Computed values

C10H12N2 in P21/c, at 0.5 GPa by r²SCAN+D3(BJ) → effective mass of electrons 1.37 m_0
LiO2I in C2/c by AM05 (remark: doubtful: the gap is so narrow that the bands may be inverted) → effective mass of electrons 0.35 m_0
SnZnCdMgS4 in I-4 by DFT (r2SCAN) → effective mass of electrons 0.54 m_0
ZnPbMg2S4 in P3m1 by SCAN+rVV10 → effective mass of electrons 0.77 m_0
In4SiO8 in C2/m, at a pressure of 16 GPa by DFT-PBEsol → effective mass of electrons 0.21 m_0
AgGaO2 in Pna21, -1% biaxial strain in the (100) plane by DFT (r2SCAN) → effective mass of electrons 0.24 m_0
C6H8As2 in P21/c, at a pressure of 8 GPa by DFT (r2SCAN) → effective mass of electrons 0.53 m_0
scandium pyrogermanate in C2/c, fixed Al2Ge2O7 cell by DFT-PBEsol → effective mass of electrons 0.57 m_0